First-principles data

Calculations on KNaCrO4 [P3m1] with r2SCAN shifted to the HSE06 gap yield a n(0) of 1.85, an electronic part of the relative permittivity (εel) of 3.44, an optical constant n at 589 nm of 1.91, a long-wavelength Δn of 0.041, a Δn at 589 nm of 0.045 and an Abbe number of 19.
Calculations on Sr3CaFe4O12 [Amm2] with r2SCAN+U yield a minimum iron–oxygen bond distance d_min of 1.91 Å, a minimum calcium–oxygen bond distance d_min of 2.51 Å and a minimum strontium–oxygen bond distance d_min of 2.60 Å.
Calculations on C13H11N3O7 [P2_1] with r2SCAN+rVV10 yield a conduction-band effective mass of 12.00 m0.
With r2SCAN, we obtain for Rh2SnBi [P-6m2] a Rh 4d projected DOS at the Fermi level (states/eV per Rh atom) of 0.47, a Sn 5s projected DOS at the Fermi level (states/eV per Sn atom) of 0.045, a Sn 5p projected DOS at the Fermi level (states/eV per Sn atom) of 0.30, a Bi 6s projected DOS at the Fermi level (states/eV per Bi atom) of 0.048 and a Bi 6p projected DOS at the Fermi level (states/eV per Bi atom) of 0.38.
Calculations on Rb3Fe2Cl9 [P-3m1] with r2SCAN+U+rVV10 yield a V/N of 25.4 Å3/atom.
With r2SCAN, we obtain for Pr3Ni6Si2 [Im-3m] a g(EF) of 0.42 per eV per atom.
Calculations on NbNi9Si2 [P4/mmm] with r2SCAN yield an Im ε_inter at ħω = 3 eV of 17 and an Im ε_inter at ħω = 5 eV of 8.7.
Calculations on BiSc4Te3 [I4/mmm] with r2SCAN+rVV10 yield a real part of the dielectric function at 633 nm of 4.0 and an ε″(633 nm) of 6.2.
Calculations on NaZn3(H2AsO4)(AsO4)2 [C2/c] with r2SCAN yield a magnitude of e²qQ/h at the H site of 0.081 MHz and a highest ν_NQR(H) of 0.068 MHz.
With r2SCAN, we obtain for Ba4Zn3Ge [Pmm2] a plasma energy of 1.88 eV, a √⟨v_F²⟩ of 2.66 ×10⁵ m/s, a figure of merit ρ0λ of 42.5 ×10⁻¹⁶ Ω m², a minimum unscreened plasma frequency of 0.82 eV, a maximum plasma energy ħω_p of 2.35 eV and a resistivity–mean free path product along the best axis of 28.7 ×10⁻¹⁶ Ω m².
Calculations on Y8PtSe4S3 [R-3m] with r2SCAN yield an Y 4d projected DOS at the Fermi level (states/eV per Y atom) of 0.55, a Pt 5d projected DOS at the Fermi level (states/eV per Pt atom) of 0.045, a Se 4p projected DOS at the Fermi level (states/eV per Se atom) of 0.067 and a S 3p projected DOS at the Fermi level (states/eV per S atom) of 0.038.
With r2SCAN, we obtain for Zr3Nb2Ge3 [P6_3/mcm] an elastic tensor component C11 of 256 GPa, an elastic tensor component C12 of 141 GPa, an elastic tensor component C13 of 51.9 GPa, an elastic tensor component C33 of 330 GPa and an elastic tensor component C44 of 65.1 GPa.
Calculations on Li2MnSnS4 [Pc] with r2SCAN yield a modulus of rigidity of 16.5 GPa, a modulus of elasticity of 43.5 GPa, a transverse contraction ratio of 0.31, a density of 2.96 g/cc, a hydrostatic bulk modulus of 38.9 GPa and a universal anisotropic index of 0.13. Experiment gives it a density of 2.981 g/cm³ (β, monoclinic, calculated from X-ray cell).
With r2SCAN, we obtain for Ca2Au2In3Al [Cm] a n(Au 5d) per atom summed over filled states of 9.6, an occupied Au 5d band center relative to the Fermi level of -5.28 eV, a n(In 5s) per atom summed over filled states of 1.3, an occupied In 5s band center relative to the Fermi level of -5.78 eV, a n(In 5p) per atom summed over filled states of 2.5 and an occupied In 5p band center relative to the Fermi level of -2.87 eV.
With r2SCAN, we obtain for Ta6Nb5W [Immm] a density of states at the Fermi level with spin-orbit coupling of 1.25 per eV per atom and a cohesive energy including spin-orbit coupling of 7.05 eV atom⁻¹.
With r2SCAN, we obtain for Zr3Pd2CuAl3 [P-62m] a (ρλ)_max (worst transport axis) of 38.4 ×10⁻¹⁶ Ω m².
With r2SCAN, we obtain for V2MoMn3 [P4/mmm] an Im ε_inter at ħω = 3 eV of 25 and an Im ε_inter at ħω = 5 eV of 12.
Calculations on Sc2TaN3 [Pnma] with r2SCAN yield a formation energy of -1.89 eV atom⁻¹.
With r2SCAN, we obtain for KAcCuO3 [C2/m] a ⟨μ_spin(Cu)⟩ including induced moments of 0.56 μ_B.
With r2SCAN, we obtain for NaAcOSe [P4/nmm] a V/N of 22.8 Å3/atom.
With r2SCAN, we obtain for NaLiB2N2H10 [P-1] a magnitude of e²qQ/h at the Li site of 0.180 MHz and a highest ν_NQR(Li) of 0.090 MHz.
With HSE06, we obtain for FrUF6 [R-3] a largest sphere-integrated U moment magnitude of 0.86 μ_B.
Calculations on KCrF6 [R-3] with r2SCAN+U yield an effective density of states at the valence band edge at 300 K of 9e+20 cm^-3, a separation of the two highest valence bands in the VBM spin channel of 1.28 eV and a depth of the opposite-spin valence-band top below the VBM of 1.36 eV.
Calculations on PtTe2 [P63mc] with r2SCAN+rVV10 yield a bulk modulus of 46 GPa.
With r2SCAN+rVV10, we obtain for BaSn2O2(OH)2 [P2_1/m] a n(O 2p) per atom summed over filled states of 5.1, a band center ε_2p − E_VBM of occupied O states of -3.57 eV, a n(H 1s) per atom summed over filled states of 0.3 and a band center ε_1s − E_VBM of occupied H states of -6.89 eV.
Calculations on Fr2MgSe2 [Ibam] with r2SCAN+rVV10 yield a minimum magnesium–selenium bond distance d_min of 2.60 Å and a minimum francium–selenium bond distance d_min of 3.70 Å.
With r2SCAN + SOC, we obtain for RbAuThSe3 [Cmcm] an energy separation of the spin-split valence bands of 0.00 meV, a valence-band spin-splitting coefficient α of 0.00 eV Å, a spin-orbit-induced spin splitting in the conduction band of 0.00 meV and a CB spin-splitting coefficient α of 0.00 eV Å.
With r2SCAN, we obtain for ScPtAu2 [P4mm] an Im ε_inter at ħω = 0.5 eV of 0.31, an Im ε_inter at ħω = 0.75 eV of 5.8, an Im ε_inter at ħω = 1 eV of 12, an Im ε_inter at ħω = 1.25 eV of 16, an Im ε_inter at ħω = 1.5 eV of 15 and an Im ε_inter at ħω = 2 eV of 16.
Calculations on Cs2AgNiCl6 [I4/mmm] with r2SCAN+U+rVV10 yield a g(EF) of 0.065 per eV per atom.
Calculations on La2YAlC [P4/mmm] with r2SCAN yield a n(La 5d) per atom summed over filled states of 2.0, a n(La 4f) per atom summed over filled states of 0.2, an occupied La 4f band center relative to the Fermi level of -1.20 eV, a n(Y 4d) per atom summed over filled states of 1.8, a n(Al 3p) per atom summed over filled states of 2.5 and an occupied Al 3p band center relative to the Fermi level of -0.89 eV.
With r2SCAN+rVV10, we obtain for Rb5InI6 [C2/m] a formation energy of -1.50 eV atom⁻¹.
Calculations on Sr2SnN2 [Cmce] with r2SCAN yield a Sr 4d projected DOS at the Fermi level (states/eV per Sr atom) of 0.019, a Sn 5s projected DOS at the Fermi level (states/eV per Sn atom) of 0.019, a Sn 5p projected DOS at the Fermi level (states/eV per Sn atom) of 0.058 and a N 2p projected DOS at the Fermi level (states/eV per N atom) of 0.057.